Simulation summary

| Formula | Space group | Theory | Result | experiment |
|---|---|---|---|---|
| orthorhombic RbSbOF4 | Imma, no. 74 | r²SCAN | formation energy -2.58 eV per atom | - |
| BaAu2SnS4 | C2221 | HSEsol | calculated least direct gap 1.89 eV; calculated band gap with spin-orbit coupling 1.43 eV; density 6.45 g/cm³; energy above competing phases -29 meV/atom | density = 6.34 g/cm³ (orthorhombic, calculated from lattice parameters) |
| tetragonal AgAuF6 | I41/acd, no. 142 | r²SCAN+rVV10 | volume 13.2 Å³ per atom | - |
| hexagonal MoN2 | P63/mmc, no. 194 | HSE06 | calculated least direct gap 1.58 eV | - |